{"formula": "a-MgAl₂O₄", "case": "one H2O molecule", "xc": "r²SCAN+rVV10", "remark": "not checked against measurements; a learned potential made the glass; for the intact gas, which may also react with the glass", "solution energy at the most stable site (relative to the free gas, negative if bound, median of 5 cells) [eV]": -0.63, "energy of solution from the free gas into the most stable site, zero-point energy included (negative if bound, median of 5 simulation cells) [eV]": -0.49}
{"formula": "a-GeSe₂", "case": "one He atom", "xc": "r²SCAN on r²SCAN+rVV10 geometries", "remark": "not checked against measurements; a learned potential made the glass", "solution energy at the most stable site (relative to the free gas, negative if bound, median of 5 cells) [eV]": 0.02}